{"formula": "nitrided SiO2 on the polar faces of 4H-SiC", "case": "Si atom (bonded to 1 H at 1.74 Å and 4 C at 1.90 to 2.00 Å; bonded to the added H; 3.1 Å into the 4H-SiC from the interface at the Si face (0001) of 4H-SiC) at interstitial H (charge -1; 2.5 Å into the 4H-SiC from the interface at the Si face (0001) of 4H-SiC) in a stack", "xc": "r²SCAN ΔSCF on HSE06 geometries", "remark": "atoms' shifts narrowly missed their lab check; one small model of the interface; the frozen core made Si's shifts 12% too large in test molecules", "core-level Si 2p binding-energy shift (relative to the mean line inside the 4H-SiC without the defect) [eV]": -0.40}
{"formula": "otherwise H-terminated Si(001)-2×1 with +3.0% in-plane strain", "case": "reaction Cl* + H* → HCl(g) (recombinative desorption) at the two atoms of one dimer (Si-Cl and Si-H), 2.51 nm² cell", "xc": "rev-vdW-DF2//r²SCAN+rVV10", "remark": "r2SCAN+rVV10 missed its lab check on barriers; no saddle was found", "activation barrier [eV]": 2.79}
{"formula": "gas-phase ion-pair formation e⁻ + Ga(acac) → Ga⁺ + acac⁻ + e⁻", "case": "acac: acetylacetonato", "xc": "ωB97M-V//ωB97X-D3(BJ)", "remark": "not checked against measurements", "thermochemical threshold energy at 0 K [eV]": 7.49}
{"formula": "H⁺ release from [Ga(C2H3N3)(H2O)5]³⁺ to form [Ga(C2H3N3)(OH)(H2O)4]²⁺ in aqueous solution", "case": "ligand, in any protonation state: 1,2,4-triazole", "xc": "ωB97M-V/SMD//B3LYP-D4 with no outer waters and a literature proton hydration energy", "remark": "this method missed its lab check; the method's mean absolute error on like measurements is 4.1 log units", "pKa at 25 °C": -4.1, "standard Gibbs energy of reaction at 25 °C [kJ/mol]": -23.5}
{"formula": "Ir", "sg": "Fm-3m", "case": "free-standing 3.11 nm thick (111) film, 14 atomic layers, with 7.8 O atoms/nm² adsorbed in an ordered layer on the top face", "xc": "DFT-r2SCAN", "height of O above the film's highest atom [Å]": 1.23, "shortest distance from adsorbed O to Ir [Å]": 2.02}
{"formula": "the gas-phase reaction CH3CH2CH2N(CH3)CH3 → CH3N(CH2)CH3 + C2H5", "xc": "a collision-limit estimate on ωB97M(2)//PBE0-D3(BJ) with Lindemann falloff", "remark": "not checked against measurements", "log10 of an upper bound on the rate constant in s⁻¹ (300 °C, in 100 Pa of N2)": -10.3}
{"formula": "2H-MoTe2 (P63/mmc) with Ta on 12.5% of the Mo sites (1.6×10²¹ cm⁻³)", "case": "bulk layered crystal, periodic array of neutral dopants, at the undoped r2SCAN+rVV10 lattice, no spin-orbit coupling", "xc": "r²SCAN on r²SCAN+rVV10 geometries", "remark": "the same calculation in HSE06 missed its lab check", "optical effective mass along c (undoped host with as many holes in rigid bands) [m_e]": 2.82, "optical effective mass perpendicular to c (undoped host with as many holes in rigid bands) [m_e]": 1.14}
{"formula": "NbP (niobium monophosphide)", "sg": "No. 109", "case": "freestanding NW (wire axis ∥ [110], D = 0.93 nm), 20 atoms per repeat, as Nb10P10", "xc": "DFT-r2SCAN", "remark": "partly reconstructed from the ideal cut; magnetic here, unlike the bulk, perhaps spuriously", "mean change in bond length on relaxing from the ideal cut [%]": 0.0, "largest distance between nuclei across the wire [Å]": 7.6}
{"formula": "gaseous CuCl(SMe2)", "xc": "PBE0-D3(BJ)", "dipole moment [D]": 8.29, "HOMO energy [eV]": -6.80, "calculated HOMO-LUMO gap [eV]": 5.96, "zero-point energy [kJ/mol]": 207.1, "standard entropy at 298 K [J/(mol K)]": 379, "harmonic wavenumber of the strongest infrared band [cm-1]": 1464}
{"formula": "organosilicate glass (SiCOH) with CH3/Si = 1/3 (Si30C10O55H30 model)", "case": "one He atom, at one cell's bottleneck, in a ring of 9 Si and 9 O atoms, centred 2.13 Å from the nearest atom of the undisturbed glass, closest contact He to H 2.21 Å", "xc": "r²SCAN+rVV10", "remark": "the glass is a bond-switching model; the top is approximate, as no saddle converged", "length of the hop over the barrier [Å]": 5.1, "largest net move of an atom of the glass in the hop over the barrier [Å]": 0.1, "barrier of that single hop from its shallower side (at coarser settings) [eV]": 0.06, "barrier of that single hop from its deeper side (at coarser settings) [eV]": 0.08}
{"formula": "amorphous In-Ga oxide (In:Ga = 1:1)", "case": "36 In atoms, defect-free, quenched sample 1", "xc": "DFT-r2SCAN", "remark": "such values missed their lab check, which had only other elements; a learned potential made the glass", "mean size of the quadrupole coupling C_Q of ¹¹⁵In (over all) [MHz]": 214, "mean size of the quadrupole coupling C_Q of ¹¹⁵In (over the 13 bonded to 5 O) [MHz]": 234, "mean size of the quadrupole coupling C_Q of ¹¹⁵In (over the 20 bonded to 6 O) [MHz]": 199}
{"formula": "bilayer of MoSSe (S-Mo-Se from the bottom) in AbA AbA stacking", "case": "sites lettered from the bottom, anions in capitals", "xc": "rev-vdW-DF2", "remark": "not checked against measurements; sensitive to the choice of valence shells", "energy relative to AbA BcB stacking [meV per unit cell]": 77.79, "interlayer spacing between the facing atomic planes [Å]": 3.701}